Calculated properties

According to PBEsol+D3(BJ), the Hg2ZnSe3(11-20) surface (P3m1, #156) (t_film = 8.4 Å) (remark: doubtful: it includes the strain energy of another functional's geometry) has a surface energy of 0.49 J/m². According to HSE06, the HfPd4In3(100) surface (I4/mmm, #139) (t_film = 6.9 Å) has a computed band gap of 0.00 eV. According to HSE06, the Ge5S2Se2Te(11-20) surface (R3m, #160) (t_film = 5.9 Å) has a computed smallest direct gap of 1.401 eV. At the r²SCAN level, a (11-20) film of CoNiCu3 (about 7 Å thick, with Ir for the outermost Co) shows a magnetic moment of 0.39 μB per atom. At the r²SCAN level, a neutral vacant Cu site (Va_Cu) in Ti2Ni3Cu (P-3m1, #164) (36-atom supercell) shows a density of states within about 0.4 eV of the Fermi level of 0.835 states/eV per atom. At the HSE06 level, NaMoTl2F6 (Fm-3m, #225) shows a computed widest gap near the Fermi level of 2.734 eV, a computed gap between filled and empty levels of 2.734 eV and a largest spin moment on one atom of 1.988 μB. At the HISS level, the La3FeAu(010) surface (C2/m, #12) (t_film = 5.7 Å) (remark: doubtful: it includes the strain energy of another functional's geometry) shows a surface energy of 1.06 J/m². At the HSE06 level, Al substituting for Si (Al_Si) (site 5 of 5) in Si5C7 (Pm, #6) (1-in-20 replacement) shows a computed widest gap near the Fermi level of 1.022 eV and a computed gap between filled and empty levels of 0.000 eV. At the r²SCAN level, Ag3Cu7 (P4/mmm, #123) shows a density of states within about 0.2 eV of the Fermi level of 0.305 states/eV per atom. At the r²SCAN level, the Cu2SiSeTe2(010) surface (Cmc2_1, #36) (t_film = 7.0 Å) shows a work function of 4.92 eV. According to HSE06, the ZrCoGe(010) surface (Pnma, #62) (t_film = 7.8 Å) (remark: doubtful: it includes the strain energy of another functional's geometry) has a surface energy of 2.36 J/m². At the r²SCAN+SOC level, a neutral Rh-on-Ag antisite (Rh_Ag) in Rh2AgGa2 (P4/mbm, #127) (30-atom supercell) shows a density of states within about 0.4 eV of the Fermi level of 0.422 states/eV per atom.